{"formula": "CaFe6As4", "sg": "P-6m2", "xc": "DFT (r2SCAN)", "volume [Å³/atom]": 15.2}